Relaxed structures from a DFT study of Ga on Sn's site next to Ta on Sn's site in SnO2 (P42/mnm)

They can include metastable forms, forms that only their symmetry keeps from distorting, and reference structures, such as a clean host or a free molecule. Many lattices were held, and may come from another functional. Learned potentials proposed many of the starting structures, and made any amorphous part.

A supercell with the defect (1 Ga, 80 O, 38 Sn and 1 Ta atoms, charge +1, net moment 1 μB), relaxed in HSE06:
120
Lattice="9.5191 -4.7596 -6.4013 -4.7596 -9.5191 6.4013 -9.5191 4.7596 -6.4013" pbc="T T T"
O 0.921 -0.92 -11.181
O 1.459 -3.303 -9.596
O -1.388 -1.38 -9.604
Ga 0.146 -0.146 -9.582
O -3.287 1.46 -9.61
O -3.842 -5.676 -8.002
O -0.913 -3.821 -8.001
O 3.864 -3.842 -8
Sn 2.399 -2.406 -7.999
Sn -2.347 -2.348 -8.023
O -3.81 -0.906 -8.001
O -5.669 0.913 -8.011
O 0.919 -0.918 -7.948
O -3.347 -8.062 -6.39
O -1.483 -6.229 -6.39
O 3.303 -6.22 -6.399
Sn -0.011 -4.775 -6.402
Sn 4.768 -4.771 -6.397
Sn -4.746 -4.745 -6.4
O -3.281 -3.281 -6.418
O 1.464 -3.321 -6.406
O 6.25 -3.314 -6.379
O -6.215 -1.457 -6.405
O -1.409 -1.425 -6.401
Sn -4.757 0 -6.402
O -8.068 1.458 -6.408
O -3.314 1.474 -6.403
Sn -9.44 4.681 -6.44
O 0.904 -0.903 -4.878
O -0.939 -8.613 -4.798
O 3.843 -8.589 -4.796
Sn -2.406 -7.173 -4.785
Sn -7.22 -7.052 -4.794
Sn 2.373 -7.141 -4.801
Sn 7.178 -7.119 -4.785
O -3.843 -5.687 -4.799
O 0.906 -5.694 -4.8
O 5.71 -5.674 -4.798
O -5.681 -3.835 -4.804
O -0.923 -3.835 -4.807
O 3.854 -3.834 -4.803
Sn -7.143 -2.376 -4.803
Sn -2.381 -2.388 -4.804
Sn 2.376 -2.387 -4.811
O -8.609 -0.926 -4.806
O -3.819 -0.919 -4.81
O -5.676 0.921 -4.8
Sn -7.141 2.376 -4.802
O -5.676 -8.602 -4.735
O -1.463 -10.983 -3.193
Sn 0 -9.53 -3.199
Sn 4.767 -9.505 -3.202
O -3.393 -8.12 -3.204
O 1.453 -8.066 -3.199
O 6.243 -8.041 -3.201
O -6.218 -6.221 -3.208
O -1.489 -6.234 -3.202
O 3.306 -6.22 -3.203
Sn -4.758 -4.754 -3.202
Sn -0.012 -4.769 -3.205
Sn 4.769 -4.768 -3.206
Sn -9.556 -4.729 -3.194
O -8.073 -3.296 -3.202
O -3.297 -3.3 -3.2
O 1.454 -3.31 -3.217
O -10.986 -1.452 -3.197
O -6.215 -1.455 -3.203
O -1.449 -1.45 -3.217
Sn -9.517 -0.001 -3.2
Sn -4.748 -0.004 -3.205
Sn 0.003 0 -3.229
O -3.271 1.443 -3.205
Sn 2.403 -11.91 -1.597
O 0.929 -10.447 -1.593
O -0.956 -8.607 -1.613
O 3.84 -8.599 -1.599
Sn -2.423 -7.16 -1.624
Sn -7.144 -7.128 -1.599
Sn 2.378 -7.139 -1.603
O -8.612 -5.675 -1.614
O -3.857 -5.691 -1.598
O 0.912 -5.685 -1.607
O -10.472 -3.833 -1.589
O -5.676 -3.829 -1.606
O -0.924 -3.831 -1.605
Sn -11.915 -2.37 -1.598
Sn -7.142 -2.379 -1.602
Sn -2.376 -2.375 -1.601
Sn 2.396 -2.408 -1.614
O -8.608 -0.929 -1.6
O -3.822 -0.919 -1.6
O 0.947 -0.948 -1.649
O -5.673 -8.605 -1.493
Ta -4.775 -9.501 -0.078
O -1.453 -10.983 -0.005
O 3.32 -10.994 0.023
Sn -0.023 -9.497 -0.016
O -3.341 -8.1 -0.002
O 1.448 -8.057 -0.005
O -10.988 -6.218 -0.008
O -6.227 -6.193 -0.003
O -1.484 -6.23 -0.023
Sn -9.524 -4.763 0.001
Sn -0.009 -4.769 -0.007
Sn -4.756 -4.736 0
O -8.066 -3.306 -0.002
O -3.282 -3.285 0.01
O -1.445 -1.426 0.009
O -5.662 -8.613 1.512
O 0.882 -10.395 1.6
O -0.952 -8.585 1.59
Sn -7.14 -7.126 1.594
Sn -2.381 -7.118 1.596
O -8.602 -5.684 1.602
O -3.841 -5.678 1.594
O -0.915 -3.836 1.598
O -1.467 -10.973 3.186
O -3.315 -8.058 3.185
O -6.195 -6.233 3.197
O -5.656 -8.62 4.804
